First-principles data

Compound	System	Functional	Average distance between the defect Si atom and 3 neighboring O atoms [Å]
m-HfO2	defect pair of a niobium-on-hafnium substitution and a silicon-on-hafnium substitution, charge 0, C1 symmetry	HSE06 at r2SCAN's lattice	1.661
sapphire (Al2O3)	defect pair of a silicon-on-aluminum substitution and a zirconium-on-aluminum substitution, charge 0, C3 symmetry	RPBE at r2SCAN's lattice	1.729